Simulation summary

With DFT-PBEsol, we obtain for a neutral vacancy on the Mo sublattice (site 3 of 4) in Mo5Cr3N8 (space group Pmm2, orthorhombic) (32-atom cell) a density of states within about 0.4 eV of the Fermi level of 0.529 states/eV per atom. Calculations on vanadium at the Ti position in TiTa4Mo5 (space group P4/mmm, tetragonal) (1 in 4) with PET-MAD-S 1.6 (machine-learned potential) yield a substitution energy of 0.0 eV. With DFT-r2SCAN, we obtain for the La9Ga4(1 0 1) surface (space group I4/m, tetragonal) (4.7 Å film) a mean distance to the nearest neighbour of 3.035 Å, a distance between the film's outermost nuclei of 3.796 Å and a shortest distance between two atoms of 2.963 Å. With DFT-r2SCAN, we obtain for the (10-11) surface of BaCaBiBr (space group R-3m) (13.5 Å film) a computed smallest direct gap of 2.067 eV. With HISS, we obtain for a (11-20) film of MnCuGa (about 8 Å thick, with Ag for the outermost Cu) (remark: doubtful) a work function of 4.6 eV. Calculations on Cl at the S position (site 1 of 2) in Y4CS3 (space group I4/mmm, tetragonal) (1 in 12) with DFT (LDA) yield a density of states within about 0.4 eV of the Fermi level of 0.324 states/eV per atom. With DFT-r2SCAN, we obtain for NaCuHf2Se5 (space group P21/m, monoclinic) a lattice constant a of 3.800 Å, a lattice constant b of 16.30 Å and a lattice constant c of 7.149 Å. Calculations on Hf3TiP4 (space group P3m1, trigonal) with r2SCAN+SOC yield a density of states within about 0.2 eV of the Fermi level of 0.285 states/eV per atom. With r2SCAN+D3(BJ)-ATM, we obtain for vanadium at the Hg position in stannite Cu2HgGeS4 (space group I-42m, tetragonal) (1 in 5) (remark: doubtful: the run may have ended in a false, metastable or unconverged electronic or spin state) a net spin moment of the cell of 2.926 μB and a largest spin moment on one atom of 2.328 μB. With optB88-vdW, we obtain for Na5LiO6 (space group R32, rhombohedral) a volume of 12 Å³/atom. Calculations on a neutral Ge-on-Ir antisite (10-fold site) in Ir5Ge7 (space group I4mm) (36-atom cell, Ge-rich) with rev-vdW-DF2 (remark: doubtful: it includes the strain energy of another functional's geometry) yield a formation energy of 1.0 eV. Calculations on Fe9ReGe8 (space group P-62m, hexagonal) (far pair) with DFT-r2SCAN yield a density of states within about 0.4 eV of the Fermi level of 0.577 states/eV per atom, a spin polarisation near the Fermi level of -4.62 %, a net spin moment of the cell of 39.95 μB and a largest spin moment on one atom of 2.447 μB.